* isolated Al atom on bare Si(100) with tilted surface dimers in p(2×2) order, no chemical reaction with the support: GGA-PBEsol (remark: the same calculation in r2SCAN+rVV10 missed its lab check) energy required to remove the adatom from the surface to vacuum as a free atom 3.36 eV
* isolated Sb atom adsorbed on the clean α-Al2O3(0001) surface, no chemical reaction with the support: HSE06+D3(BJ)//r2SCAN+rVV10 (remark: the same calculation in r2SCAN+rVV10 missed its lab check) energy required to remove the adatom from the surface to vacuum as a free atom 1.18 eV
* single Ag atom adsorbed on Al(111), no chemical reaction with the support: RPBE (remark: the same calculation in r2SCAN+rVV10 missed its lab check) energy required to remove the adatom from the surface to vacuum as a free atom 1.76 eV
* Co_1 on bare monoclinic HfO2(-111), no chemical reaction with the support: HSE06+D3(BJ)//r2SCAN+rVV10 (remark: the same calculation in r2SCAN+rVV10 missed its lab check; rests on an intact structure that is metastable against reacting with the surface) energy required to remove the adatom from the surface to vacuum as a free atom 1.53 eV
* single rhodium atom on the clean, distorted (100) face of cubic TaN, no chemical reaction with the support: GGA-PBEsol (remark: the same calculation in r2SCAN+rVV10 missed its lab check; a soft, vacancy-free slab, unlike the real crystal) energy required to remove the adatom from the surface to vacuum as a free atom 5.24 eV
* single Ag adatom on clean TiN(100), no chemical reaction with the support: RPBE (remark: the same calculation in r2SCAN+rVV10 missed its lab check) energy required to remove the adatom from the surface to vacuum as a free atom 0.96 eV
* isolated Co adatom on single-layer MoSe2, no chemical reaction with the support: HSE06+D3(BJ)//r2SCAN+rVV10 (remark: the same calculation in r2SCAN+rVV10 missed its lab check) energy required to remove the adatom from the surface to vacuum as a free atom 1.21 eV
* single Cu adatom on α-cristobalite SiO2(101) with 4.9 Si-CH3 per nm², no chemical reaction with the support: HSE06+D3(BJ)//r2SCAN+rVV10 (remark: the same calculation in r2SCAN+rVV10 missed its lab check) energy required to remove the adatom from the surface to vacuum as a free atom 0.24 eV
* single Pt atom adsorbed on Cu(100), no chemical reaction with the support: RPBE (remark: the same calculation in r2SCAN+rVV10 missed its lab check) energy required to remove the adatom from the surface to vacuum as a free atom 4.39 eV
* a single Ru adatom on monolayer MoS2, unreacted with the surface: rev-vdW-DF2 (remark: the same calculation in r2SCAN+rVV10 missed its lab check) energy required to remove the adatom from the surface to vacuum as a free atom 3.19 eV
* a single W adatom on Ta(110), unreacted with the surface: r2SCAN+rVV10 (remark: this method missed its lab check) energy required to remove the adatom from the surface to vacuum as a free atom 6.49 eV
* single W adatom on bare CoSi2(111), ending in a Si-Co-Si trilayer, no chemical reaction with the support: RPBE (remark: the same calculation in r2SCAN+rVV10 missed its lab check) energy required to remove the adatom from the surface to vacuum as a free atom 6.87 eV